Relaxed structures from a DFT study of randomly placed Ru atoms on Rh sites in Rh (Fm-3m); 12.0 per 100 lattice sites

They can include metastable forms, forms that only their symmetry keeps from distorting, and reference structures, such as a clean host or a free molecule. Many lattices were held, and may come from another functional. Learned potentials proposed many of the starting structures, and made any amorphous part.

A periodic cell (183 Rh and 25 Ru atoms), relaxed in PBEsol with the lattice free:
208
Lattice="3.7769 -9.4234 9.4327 3.7748 -7.5434 -11.323 13.2003 5.6485 0.0021" pbc="T T T"
Rh 16.96 -1.893 -11.31
Rh 15.083 -1.903 -9.461
Rh 5.669 -7.543 -9.436
Ru 7.525 -5.656 -9.431
Rh 11.325 -5.64 -9.441
Rh 9.449 -3.784 -9.439
Rh 13.191 -3.766 -9.44
Rh 16.968 -3.779 -9.431
Rh 11.317 -7.552 -7.553
Rh 7.522 -7.544 -7.551
Rh 9.438 -5.647 -7.569
Rh 13.196 -5.645 -7.551
Rh 7.528 -3.783 -7.555
Ru 11.309 -3.758 -7.556
Rh 13.19 -1.896 -7.56
Ru 5.665 -9.426 -7.517
Rh 9.43 -9.426 -7.545
Rh 3.789 -7.546 -7.54
Rh 5.671 -5.66 -7.548
Rh 16.992 -5.651 -7.541
Rh 15.096 -3.777 -7.54
Rh 15.089 0.014 -7.543
Ru 5.669 -11.3 -5.687
Rh 9.435 -11.315 -5.661
Rh 7.523 -9.427 -5.662
Rh 11.32 -9.427 -5.667
Ru 5.668 -7.56 -5.661
Rh 9.438 -7.538 -5.67
Rh 13.201 -7.541 -5.662
Rh 16.985 -7.528 -5.657
Rh 7.532 -5.666 -5.656
Rh 11.316 -5.652 -5.667
Rh 15.084 -5.666 -5.666
Rh 5.66 -3.784 -5.652
Rh 9.449 -3.783 -5.679
Rh 13.206 -3.781 -5.68
Rh 16.997 -3.775 -5.667
Rh 7.55 -1.88 -5.652
Rh 11.306 -1.898 -5.673
Rh 15.091 -1.885 -5.665
Rh 13.216 -0.001 -5.669
Rh 3.785 -5.658 -5.647
Rh 9.431 -13.202 -3.78
Rh 7.537 -11.308 -3.771
Rh 11.318 -11.315 -3.783
Rh 15.104 -11.339 -3.78
Rh 5.669 -9.429 -3.782
Rh 9.431 -9.432 -3.769
Rh 13.212 -9.437 -3.776
Rh 16.987 -9.446 -3.772
Rh 18.858 -7.557 -3.769
Rh 3.793 -7.531 -3.788
Rh 7.532 -7.54 -3.78
Rh 11.318 -7.549 -3.766
Rh 15.099 -7.533 -3.774
Rh 9.432 -5.653 -3.774
Rh 13.212 -5.657 -3.762
Rh 16.982 -5.664 -3.777
Ru 5.666 -5.647 -3.768
Rh 3.789 -3.782 -3.786
Rh 11.307 -3.77 -3.762
Rh 15.089 -3.783 -3.759
Rh 5.662 -1.893 -3.763
Rh 9.43 -1.88 -3.758
Rh 13.203 -1.893 -3.786
Rh 7.552 -0.014 -3.766
Rh 11.3 -0.008 -3.775
Rh 15.087 -0.004 -3.781
Rh 13.21 1.864 -3.778
Rh 7.537 -3.771 -3.749
Rh 9.448 -15.065 -1.874
Rh 7.548 -13.207 -1.878
Rh 11.309 -13.207 -1.873
Ru 15.083 -13.197 -1.875
Rh 5.673 -11.303 -1.884
Rh 9.435 -11.315 -1.876
Rh 13.219 -11.319 -1.868
Rh 16.973 -11.326 -1.873
Ru 7.543 -9.424 -1.892
Rh 11.32 -9.433 -1.883
Rh 15.089 -9.431 -1.883
Ru 18.876 -9.435 -1.882
Rh 9.427 -7.56 -1.887
Rh 5.66 -7.535 -1.89
Rh 13.217 -7.544 -1.889
Rh 16.976 -7.547 -1.885
Rh 3.786 -5.657 -1.892
Ru 15.081 -5.65 -1.882
Rh 7.543 -5.639 -1.9
Rh 11.313 -5.649 -1.889
Rh 1.887 -3.766 -1.884
Ru 5.671 -3.778 -1.893
Ru 9.42 -3.757 -1.872
Rh 13.217 -3.782 -1.887
Rh 16.967 -3.777 -1.882
Rh 3.783 -1.902 -1.896
Ru 7.567 -1.897 -1.882
Rh 11.289 -1.882 -1.885
Rh 15.094 -1.895 -1.87
Rh 5.656 0.01 -1.885
Ru 9.422 -0.013 -1.867
Rh 13.216 0.001 -1.881
Rh 11.299 1.882 -1.872
Rh 13.193 3.775 -1.884
Rh 7.546 -15.072 -0.004
Ru 9.458 -13.209 -0.011
Rh 7.553 -11.312 -0.009
Rh 11.309 -11.321 0.003
Ru 15.098 -11.337 -0.006
Rh 5.658 -9.411 -0.015
Rh 9.418 -9.426 -0.016
Rh 13.223 -9.438 -0.003
Rh 16.978 -9.443 -0.021
Rh 18.867 -7.555 -0.013
Ru 3.78 -7.541 -0.002
Rh 7.55 -7.545 -0.014
Rh 11.316 -7.539 0.003
Rh 15.095 -7.536 -0.011
Rh 5.648 -5.656 -0.01
Rh 13.214 -5.666 -0.01
Rh 16.975 -5.668 -0.009
Rh 9.435 -5.649 -0.006
Rh 3.788 -3.764 -0.012
Rh 7.557 -3.757 -0.029
Rh 11.299 -3.765 -0.011
Rh 15.102 -3.776 -0.006
Rh 1.897 -1.885 -0.003
Rh 5.668 -1.897 -0.018
Ru 9.417 -1.886 -0.045
Rh 13.2 -1.891 0.003
Rh 3.776 0.006 0.015
Rh 7.549 -0.034 -0.018
Rh 11.302 -0.022 -0.011
Rh 15.101 -0.023 0.003
Rh 5.658 1.896 0.014
Rh 9.426 1.889 0
Rh 13.192 1.898 0.008
Ru 11.324 3.757 -0.009
Rh 7.555 -13.203 1.888
Rh 5.67 -11.316 1.904
Rh 9.436 -11.324 1.871
Rh 13.221 -11.314 1.887
Rh 7.552 -9.427 1.883
Rh 11.329 -9.43 1.897
Rh 15.082 -9.435 1.901
Rh 13.211 -7.559 1.886
Rh 16.985 -7.55 1.889
Rh 5.648 -7.548 1.872
Rh 9.432 -7.543 1.886
Rh 3.778 -5.658 1.872
Rh 7.544 -5.658 1.888
Rh 11.315 -5.655 1.888
Rh 15.098 -5.664 1.888
Rh 1.883 -3.76 1.896
Rh 5.66 -3.769 1.889
Rh 9.432 -3.764 1.877
Rh 13.206 -3.777 1.885
Rh 16.977 -3.773 1.875
Rh 3.761 -1.885 1.903
Rh 7.561 -1.893 1.876
Rh 11.316 -1.885 1.878
Rh 15.098 -1.891 1.882
Rh 5.659 0.007 1.888
Rh 9.429 -0.006 1.882
Rh 13.207 0 1.889
Rh 11.314 1.883 1.875
Rh 7.543 -11.323 3.767
Rh 5.653 -9.42 3.783
Rh 9.435 -9.406 3.78
Ru 13.204 -9.426 3.767
Rh 15.076 -7.553 3.782
Rh 3.774 -7.549 3.785
Rh 7.562 -7.545 3.785
Rh 11.327 -7.54 3.788
Ru 18.844 -7.537 3.773
Rh 5.664 -5.662 3.771
Rh 9.439 -5.667 3.798
Rh 16.987 -5.662 3.786
Rh 13.196 -5.646 3.787
Rh 3.757 -3.757 3.79
Rh 7.546 -3.77 3.77
Rh 11.331 -3.784 3.791
Rh 15.087 -3.774 3.795
Rh 9.436 -1.89 3.77
Rh 13.205 -1.896 3.796
Rh 11.321 -0.018 3.777
Rh 15.09 0.001 3.787
Rh 5.652 -11.309 5.647
Rh 7.564 -9.424 5.663
Rh 5.657 -7.557 5.657
Rh 13.197 -7.556 5.657
Ru 9.443 -7.537 5.664
Rh 7.557 -5.665 5.659
Ru 11.321 -5.662 5.656
Rh 15.093 -5.651 5.651
Rh 3.766 -5.643 5.659
Rh 9.444 -3.784 5.663
Ru 13.195 -3.788 5.665
Ru 16.976 -3.777 5.66
Rh 11.323 -1.906 5.656
Rh 15.088 -1.908 5.656
Rh 5.651 -9.418 7.542
Rh 3.757 -7.549 7.541
Rh 7.554 -7.536 7.537
Rh 11.331 -7.541 7.53
Rh 9.457 -5.661 7.541
Rh 15.092 -3.779 7.545
Rh 13.197 -5.647 7.557

A periodic cell (183 Rh and 25 Ru atoms), relaxed in PBEsol with the lattice free:
208
Lattice="3.7803 -7.5427 -11.3187 -11.3146 3.78 -7.5427 7.5409 11.3159 -3.7805" pbc="T T T"
Rh -1.876 3.78 -20.753
Rh -0.004 5.686 -20.774
Rh -5.654 -1.899 -18.86
Rh -3.762 0.018 -18.864
Rh -1.874 1.897 -18.858
Rh -3.763 3.779 -18.879
Rh 0.01 3.761 -18.852
Rh -1.87 5.671 -18.873
Rh 1.9 5.667 -18.864
Rh -0.005 7.552 -18.873
Rh -5.648 -3.77 -16.998
Rh -7.547 -1.898 -16.983
Rh -3.778 -1.884 -17
Rh -5.648 0.011 -16.98
Rh -1.869 0.015 -16.979
Ru 1.875 0.026 -16.954
Rh -3.763 1.896 -16.973
Ru 0.029 1.892 -16.961
Rh 3.765 1.885 -16.966
Rh -1.868 3.773 -16.965
Rh 1.887 3.769 -16.967
Rh 5.647 3.797 -16.984
Rh -3.771 5.671 -16.984
Rh 0.003 5.658 -16.976
Ru 3.77 5.66 -16.973
Rh 1.905 7.539 -16.987
Rh -1.891 7.553 -16.983
Rh -0.006 9.44 -16.985
Rh -1.878 -5.646 -15.093
Rh -3.756 -3.776 -15.074
Rh 0.011 -3.761 -15.084
Rh -5.648 -1.886 -15.09
Rh -1.87 -1.884 -15.084
Rh 1.888 -1.872 -15.095
Rh -7.53 0.005 -15.093
Rh -3.762 0.002 -15.087
Rh 0.024 0.011 -15.099
Rh 3.765 0.003 -15.09
Rh -5.664 1.907 -15.091
Rh -1.862 1.897 -15.101
Ru 1.873 1.893 -15.118
Rh 5.663 1.887 -15.099
Ru 0.019 3.749 -15.099
Rh -3.764 3.781 -15.088
Rh 3.768 3.775 -15.098
Rh 7.556 3.769 -15.096
Ru 11.301 3.783 -15.081
Rh -1.874 5.661 -15.094
Rh 1.885 5.667 -15.102
Rh 5.662 5.665 -15.107
Rh 0.018 7.549 -15.087
Rh 3.771 7.538 -15.1
Rh -3.771 7.556 -15.097
Rh -1.882 9.444 -15.091
Rh 1.895 9.425 -15.085
Rh 0.011 -5.664 -13.198
Rh -1.87 -3.769 -13.208
Rh 1.894 -3.75 -13.207
Rh -3.765 -1.879 -13.21
Ru 0.007 -1.875 -13.194
Ru 3.778 -1.884 -13.21
Rh -5.653 0.012 -13.206
Rh -1.871 0.005 -13.202
Rh 1.889 0.009 -13.204
Rh 5.643 -0.009 -13.2
Rh -7.554 1.9 -13.213
Rh -3.778 1.899 -13.207
Rh 0.026 1.904 -13.224
Rh 3.767 1.896 -13.199
Rh 7.566 1.902 -13.215
Rh -5.67 3.78 -13.207
Rh -1.869 3.772 -13.214
Rh 1.881 3.757 -13.211
Rh 5.664 3.783 -13.2
Ru 9.451 3.779 -13.224
Rh -3.767 5.665 -13.211
Rh 0.014 5.669 -13.212
Rh 3.778 5.669 -13.201
Rh 7.551 5.656 -13.189
Rh -1.886 7.541 -13.211
Ru 1.893 7.54 -13.214
Rh 5.669 7.546 -13.199
Rh -5.661 7.55 -13.209
Rh 0.008 9.426 -13.212
Rh 3.758 9.417 -13.199
Rh -3.778 9.458 -13.22
Rh -1.898 11.333 -13.219
Rh 1.9 -5.667 -11.309
Rh 0.003 -3.751 -11.334
Rh 3.777 -3.763 -11.342
Rh -1.878 -1.873 -11.329
Rh 1.89 -1.893 -11.334
Rh 5.654 -1.886 -11.327
Rh -7.534 -0.003 -11.31
Rh -3.761 0.014 -11.304
Rh 0.011 0.009 -11.331
Rh 3.761 0.001 -11.334
Rh -9.436 1.882 -11.318
Rh -5.643 1.89 -11.307
Rh -1.884 1.895 -11.294
Ru 1.87 1.889 -11.308
Rh 5.665 1.883 -11.323
Rh -7.546 3.792 -11.322
Rh -3.765 3.771 -11.309
Rh 0.014 3.769 -11.3
Rh 3.775 3.776 -11.326
Rh 7.539 3.775 -11.33
Rh -5.652 5.666 -11.318
Rh -1.875 5.662 -11.309
Rh 1.881 5.679 -11.308
Ru 5.678 5.676 -11.333
Rh 9.424 5.661 -11.337
Rh -3.768 7.545 -11.317
Rh 0.023 7.546 -11.318
Rh 3.754 7.537 -11.322
Ru 7.518 7.527 -11.332
Rh -5.654 9.443 -11.325
Rh -1.884 9.44 -11.324
Rh 1.884 9.418 -11.326
Rh -3.787 11.321 -11.331
Rh 0.015 11.313 -11.32
Rh -1.882 13.221 -11.316
Rh 1.883 -3.765 -9.423
Rh 0.004 -1.897 -9.41
Rh 3.783 -1.881 -9.42
Rh -5.638 0.025 -9.434
Rh -1.872 0.026 -9.428
Rh 1.886 0.019 -9.435
Rh 5.652 0.002 -9.43
Rh -7.555 1.901 -9.429
Ru -3.777 1.888 -9.435
Ru 0.026 1.904 -9.434
Rh 3.771 1.883 -9.435
Rh -9.416 3.788 -9.429
Rh -5.657 3.77 -9.421
Rh -1.87 3.758 -9.431
Rh 1.868 3.762 -9.431
Rh 5.658 3.777 -9.446
Rh -7.553 5.656 -9.428
Rh -3.776 5.672 -9.438
Ru 0.022 5.67 -9.418
Rh 3.784 5.675 -9.443
Rh 7.534 5.679 -9.442
Rh -5.664 7.544 -9.431
Rh -1.88 7.536 -9.43
Ru 1.874 7.527 -9.444
Rh 9.417 7.547 -9.443
Rh 5.685 7.551 -9.436
Rh -3.773 9.441 -9.436
Rh 0.013 9.414 -9.445
Rh 3.785 9.419 -9.427
Rh -1.879 11.325 -9.434
Rh 1.897 11.336 -9.432
Rh -0.01 13.214 -9.444
Rh 1.895 -1.888 -7.554
Rh -0.001 0.018 -7.559
Rh -1.895 1.905 -7.556
Rh 1.876 1.886 -7.558
Ru -0.005 3.783 -7.578
Rh 3.771 3.777 -7.553
Rh -1.866 5.653 -7.551
Rh 1.867 5.667 -7.559
Rh -0.002 7.541 -7.551
Rh 1.889 9.42 -7.566
Rh 3.769 11.322 -7.568
Rh -1.875 -1.887 -7.544
Rh -3.772 0.017 -7.539
Ru 3.779 0 -7.547
Rh -5.643 1.902 -7.544
Rh 5.652 1.872 -7.549
Ru -7.537 3.775 -7.549
Rh -3.769 3.766 -7.546
Rh -5.66 5.658 -7.538
Rh 5.667 5.676 -7.541
Rh -3.759 7.561 -7.533
Rh 3.779 7.557 -7.546
Ru 7.519 7.558 -7.542
Rh -1.891 9.426 -7.533
Ru 5.662 9.41 -7.534
Rh 0.003 11.321 -7.544
Rh -1.883 0.015 -5.658
Rh 1.889 0.011 -5.662
Ru -3.765 1.887 -5.663
Rh 0.014 1.887 -5.652
Rh 3.763 1.881 -5.66
Rh -5.659 3.767 -5.668
Rh -1.884 3.766 -5.67
Rh 1.876 3.751 -5.665
Rh -3.766 5.678 -5.659
Rh 0.006 5.662 -5.671
Rh 3.788 5.669 -5.671
Rh 1.883 7.547 -5.659
Ru 5.676 7.554 -5.694
Rh 3.791 9.412 -5.669
Rh 7.53 9.431 -5.674
Rh 5.666 11.311 -5.675
Rh 0.002 -1.911 -5.647
Rh -0.009 0.003 -3.77
Rh -1.9 1.893 -3.784
Ru 1.889 1.89 -3.773
Rh 0.005 3.78 -3.77
Rh 3.761 3.772 -3.774
Rh 1.875 5.658 -3.773
Rh 3.767 7.541 -3.778
Rh 5.664 9.439 -3.782
Rh 0.019 1.862 -1.886
Rh 1.871 3.769 -1.9
Rh 3.769 5.656 -1.897

A periodic cell (183 Rh and 25 Ru atoms), relaxed in PBEsol with the lattice free:
208
Lattice="-0.0023 7.5422 11.3172 -0.0002 -11.3142 7.5453 15.0937 -0.0013 -0.0023" pbc="T T T"
Rh 3.769 -0.003 0.002
Rh 7.542 -0.008 0.014
Rh 11.317 -0.017 0.014
Rh 0.001 -1.885 1.893
Rh 3.773 -1.888 1.88
Ru 7.559 -1.897 1.888
Ru 11.304 -1.906 1.883
Rh 1.884 -0.006 1.893
Rh 5.668 -0.013 1.889
Rh 9.437 -0.021 1.883
Rh 13.197 -0.014 1.89
Rh 11.325 -3.78 3.749
Rh 1.875 -5.665 3.779
Rh 5.65 -5.662 3.774
Rh 9.433 -5.639 3.766
Ru 13.232 -5.638 3.79
Rh 3.77 -3.768 3.77
Rh 7.564 -3.76 3.753
Ru 15.072 -3.768 3.79
Rh 1.874 -1.895 3.783
Rh 5.671 -1.888 3.767
Rh 9.435 -1.89 3.75
Rh 13.212 -1.893 3.775
Rh 0.005 -0.008 3.786
Rh 3.777 0.003 3.767
Rh 7.544 -0.004 3.755
Rh 11.313 -0.01 3.759
Rh 1.887 1.89 3.762
Rh 5.665 1.894 3.76
Rh 9.431 1.885 3.768
Rh 13.198 1.878 3.767
Rh 5.665 -7.538 5.648
Rh 3.773 -5.676 5.642
Rh 11.324 -5.661 5.641
Ru 15.089 -5.663 5.641
Ru 15.089 -1.906 5.641
Rh 1.871 -7.526 5.655
Rh 9.44 -7.548 5.659
Rh 13.21 -7.52 5.654
Rh 7.546 -5.65 5.66
Rh 1.863 -3.767 5.654
Rh 5.66 -3.771 5.669
Rh 9.431 -3.773 5.676
Rh 13.231 -3.783 5.654
Rh 3.776 -1.885 5.659
Rh 7.547 -1.891 5.666
Rh 11.317 -1.872 5.673
Rh 1.878 -0.002 5.674
Rh 5.656 -0.004 5.664
Rh 9.441 0.004 5.671
Rh 13.209 -0.013 5.665
Rh 0.011 1.887 5.663
Rh 3.772 1.903 5.661
Rh 7.542 1.882 5.667
Rh 11.313 1.879 5.667
Rh 1.888 3.766 5.672
Rh 5.651 3.777 5.675
Rh 13.204 3.772 5.662
Rh 1.88 -9.422 7.529
Rh 9.435 -9.431 7.547
Rh 13.217 -9.426 7.545
Rh 1.877 -5.675 7.544
Rh 13.213 -5.665 7.54
Rh 0.003 -3.775 7.533
Rh 1.883 -1.89 7.538
Rh 9.431 -1.894 7.532
Rh 13.21 -1.884 7.533
Rh 7.546 -0.007 7.543
Ru 11.331 -0.002 7.545
Rh 5.647 1.893 7.545
Rh 9.443 1.879 7.543
Rh 13.206 1.874 7.547
Ru 3.755 3.755 7.541
Rh 7.54 3.773 7.545
Rh 11.323 3.771 7.547
Rh 5.655 -9.418 7.55
Ru 0.005 -7.536 7.556
Rh 3.77 -7.541 7.565
Rh 7.541 -7.541 7.566
Rh 11.323 -7.533 7.557
Rh 5.677 -5.657 7.555
Rh 9.421 -5.65 7.563
Rh 3.774 -3.759 7.566
Ru 7.539 -3.794 7.555
Rh 11.316 -3.782 7.556
Rh 5.658 -1.902 7.555
Rh 0.004 0.005 7.553
Rh 3.755 -0.001 7.552
Ru 1.884 1.889 7.563
Rh 0.014 3.752 7.55
Rh 0.018 -9.411 9.422
Rh 3.76 -9.408 9.431
Rh 7.526 -9.418 9.43
Rh 11.33 -9.429 9.425
Ru 1.87 -7.527 9.435
Ru 5.674 -7.53 9.428
Rh 9.435 -7.523 9.424
Rh 13.206 -7.534 9.414
Rh 0.011 -5.68 9.438
Rh 3.766 -5.682 9.438
Ru 7.533 -5.661 9.42
Ru 11.319 -5.652 9.435
Rh 1.886 -3.767 9.432
Rh 5.672 -3.763 9.427
Rh 9.43 -3.775 9.435
Rh 13.194 -3.766 9.438
Ru 3.775 -1.889 9.437
Rh 7.56 -1.887 9.428
Rh 11.316 -1.874 9.442
Rh 15.085 -1.883 9.447
Rh 1.884 0.005 9.419
Rh 5.651 -0.008 9.426
Rh 9.444 -0.019 9.423
Rh 13.205 -0.003 9.427
Ru 0.006 1.893 9.429
Rh 3.764 1.893 9.415
Rh 7.55 1.881 9.43
Rh 11.317 1.87 9.422
Rh 1.884 3.753 9.412
Rh 5.647 3.765 9.418
Rh 9.434 3.769 9.424
Rh 13.219 3.754 9.423
Rh 0.012 5.67 9.421
Rh 3.76 5.663 9.413
Rh 7.541 5.657 9.423
Rh 11.32 5.664 9.416
Rh 0.014 -7.54 11.312
Rh 3.767 -7.534 11.298
Rh 7.539 -7.542 11.301
Rh 11.315 -7.535 11.3
Ru 1.893 -5.671 11.293
Rh 5.664 -5.667 11.299
Rh 9.427 -5.665 11.297
Rh 13.199 -5.667 11.307
Rh 0.004 -3.764 11.315
Rh 3.756 -3.778 11.301
Rh 7.549 -3.77 11.303
Rh 11.323 -3.767 11.306
Rh 1.896 -1.877 11.325
Rh 5.646 -1.883 11.306
Ru 9.429 -1.886 11.315
Ru 13.204 -1.885 11.31
Rh 3.759 -0.011 11.317
Rh 7.557 -0.005 11.32
Rh 11.324 -0.014 11.318
Rh 15.089 -0.003 11.312
Rh 1.884 1.881 11.32
Rh 5.655 1.889 11.32
Rh 9.427 1.9 11.322
Rh 13.212 1.892 11.311
Rh 3.773 3.776 11.314
Rh 7.559 3.78 11.337
Rh 11.31 3.776 11.338
Rh 15.088 3.757 11.31
Rh 9.433 5.647 11.337
Rh 1.882 5.665 11.311
Rh 5.669 5.652 11.32
Rh 13.198 5.656 11.316
Rh 9.436 -7.536 13.205
Rh 0.014 -5.652 13.192
Rh 3.755 -5.672 13.21
Rh 7.541 -5.658 13.204
Rh 11.326 -5.649 13.218
Rh 1.886 -3.778 13.195
Rh 5.663 -3.772 13.195
Rh 9.443 -3.763 13.194
Rh 13.191 -3.768 13.193
Rh 3.759 -1.872 13.215
Rh 7.559 -1.884 13.195
Rh 11.324 -1.89 13.194
Rh 15.087 -1.884 13.198
Ru 1.894 0.006 13.212
Rh 5.644 -0.007 13.211
Rh 9.435 -0.016 13.194
Rh 13.209 -0.005 13.207
Rh -0.003 1.873 13.219
Rh 3.764 1.871 13.219
Rh 7.551 1.882 13.203
Rh 11.318 1.879 13.208
Rh 1.869 3.766 13.216
Rh 5.669 3.783 13.203
Ru 9.436 3.798 13.203
Rh 13.204 3.777 13.218
Rh 5.652 -5.656 15.089
Rh 9.442 -5.651 15.091
Rh 1.893 -5.647 15.098
Rh 13.195 -5.648 15.096
Rh 0.003 -3.772 15.089
Rh 3.761 -3.772 15.094
Rh 7.549 -3.77 15.082
Ru 11.322 -3.767 15.086
Rh 1.898 -1.875 15.101
Rh 5.639 -1.878 15.093
Rh 9.437 -1.9 15.096
Rh 13.204 -1.897 15.099
Ru 3.767 -0.005 15.072
Rh 7.547 0.002 15.082
Rh 11.322 0.01 15.082
Rh 15.089 0.014 15.083
Ru 1.885 -3.781 16.979
Rh 5.662 -3.776 16.973
Rh 9.438 -3.769 16.963
Rh 13.193 -3.771 16.969
Rh 0.006 -1.885 16.984
Rh 3.764 -1.886 16.974
Rh 7.543 -1.886 16.966
Rh 11.317 -1.899 16.957
Rh 0.01 -3.769 18.854
